DFT results

Calculations on Cs5H3Br2 [C2/m] with r2SCAN+rVV10 shifted to the HSE06 gap yield a refractive index at long wavelengths of 1.65, an electronic permittivity of 2.73, a refractive index at 589 nm of 1.69, a birefringence at long wavelengths of 0.008, a birefringence at 589 nm of 0.008 and a Abbe number of 24. With r2SCAN shifted to the HSE06 gap + SOC, we obtain for Rb2YBiO4 [P2/m] a refractive index at long wavelengths of 2.09, an electronic permittivity of 4.38, a refractive index at 589 nm of 2.19, a birefringence at long wavelengths of 0.151, a birefringence at 589 nm of 0.167 and a Abbe number of 14. Calculations on Rb3HoSc2Te6 [C2/m] with r2SCAN+rVV10 shifted to the HSE06 gap yield a refractive index at long wavelengths of 2.55, an electronic permittivity of 6.51, a refractive index at 589 nm of 2.94, a birefringence at long wavelengths of 0.198, a birefringence at 589 nm of 0.429 and an onset of direct absorption at 1 per μm of 2.41 eV. With r2SCAN shifted to the HSE06 gap, we obtain for Ba2CuPO [P21/m] a refractive index at long wavelengths of 2.68, an electronic permittivity of 7.20, a refractive index at 589 nm of 3.30, a birefringence at long wavelengths of 0.379, a birefringence at 589 nm of 0.563 and an onset of direct absorption at 1 per μm of 1.41 eV. With r2SCAN shifted to the HSE06 gap, we obtain for Zn3(PO4)2 [P21/c] a refractive index at long wavelengths of 1.70, an electronic permittivity of 2.90, a refractive index at 589 nm of 1.72, a birefringence at long wavelengths of 0.030, a birefringence at 589 nm of 0.031 and a Abbe number of 68. Calculations on KCaAsO4·8H2O [Amm2] with r2SCAN+rVV10 shifted to the HSE06 gap yield a refractive index at long wavelengths of 1.51, an electronic permittivity of 2.29, a refractive index at 589 nm of 1.52, a birefringence at long wavelengths of 0.017, a birefringence at 589 nm of 0.017 and a Abbe number of 70. With r2SCAN+rVV10 shifted to the HSE06 gap, we obtain for Tl2InSbCl6 [R3] a refractive index at long wavelengths of 2.20, an electronic permittivity of 4.83, a refractive index at 589 nm of 2.36, a birefringence at long wavelengths of 0.006, a birefringence at 589 nm of 0.010 and a Abbe number of 7.8. With r2SCAN+U+rVV10 shifted to the HSE06 gap, we obtain for Cs3NiCl5 [P-1] a refractive index at long wavelengths of 1.66, an electronic permittivity of 2.74, a refractive index at 589 nm of 1.68, a birefringence at long wavelengths of 0.024, a birefringence at 589 nm of 0.028 and a Abbe number of 42. With r2SCAN shifted to the HSE06 gap, we obtain for PbAlRuO6 [P-31c] a refractive index at long wavelengths of 2.70, an electronic permittivity of 7.30, a refractive index at 589 nm of 3.50, a birefringence at long wavelengths of 0.107, a birefringence at 589 nm of 0.113 and an onset of direct absorption at 1 per μm of 2.03 eV. With r2SCAN+rVV10 shifted to the HSE06 gap, we obtain for Zr2BrCl5 [Amm2] a refractive index at long wavelengths of 2.71, an electronic permittivity of 7.32, a birefringence at long wavelengths of 1.931, a birefringence at 589 nm of 0.850, an onset of direct absorption at 1 per μm of 1.42 eV and a theoretical onset above band gap of 0.32 eV. With r2SCAN+rVV10 shifted to the HSE06 gap, we obtain for C5H4ClGeNOS [P21/c] a refractive index at long wavelengths of 1.96, an electronic permittivity of 3.82, a refractive index at 589 nm of 2.03, a birefringence at long wavelengths of 0.064, a birefringence at 589 nm of 0.071 and a Abbe number of 16. Calculations on C8H16Cl2CuHg2N8 [P-1] with r2SCAN+rVV10 shifted to the HSE06 gap yield a refractive index at long wavelengths of 1.68, an electronic permittivity of 2.83, a refractive index at 589 nm of 1.70, a birefringence at long wavelengths of 0.135, a birefringence at 589 nm of 0.138 and a Abbe number of 41.